transition-state theory on r2SCAN+rVV10 predicts that tricarbonyl(trimethylenemethane)ruthenium adsorbed on a full inhibitor layer of (dimethylamino)trimethylsilane (bound by SiMe3(NMe2) + H* → SiC3H9* + C2H7N; 2.8 per nm²) on a-SiO2 with a surface OH coverage of 4.1 per nm² (1.45 nm² surface unit cell, gas-phase pressure of 10 Pa) (remark: not checked against measurements; one patch of a glass that a learned potential made; the slab has a lower form; with estimated vibrations) has a log10 of the equilibrium fractional coverage by the intact molecule, ignoring reactions (250 °C) of -9.4.